DFT results

HSE06 ΔSCF on r2SCAN+rVV10 geometries gives a C atom (bonded to 3 H and N; one of 8 alike) of intact adsorbed Zr(NMe2)4 on amorphous Al2O3 with 7.2 OH groups/nm² (0.45 nm⁻² coverage) (remark: not checked against measurements; one small patch, and a learned potential made the glass; the surface is metastable, as it has a lower form; at best metastable, as a reacted form is lower) a C 1s core-level shift (CLS) vs. gas-phase Zr(NMe2)4 C bonded to 3 H and N, mean of 8 alike atoms of -0.40 eV.
PBEsol ΔSCF on r2SCAN+rVV10 geometries predicts that a C atom (in C6H16HfN2; bonded to 3 H and N; one of 2 alike) of the adsorbed product of the step O-H* + O-Hf(NEtMe)3* → (O)2Hf(NEtMe)2* + HNEtMe (earlier: Hf(NEtMe)4 binds at O-H and loses NEtMe as HNEtMe) on hydroxylated monoclinic HfO2(001), with 7.6 bridging OH per nm² (coverage 0.95 per nm²) (remark: not checked against measurements; the product may have lower forms) has a C 1s CLS referenced to C bonded to 3 H and N in free Hf(NMeEt)4, average of 4 like atoms of -0.40 eV.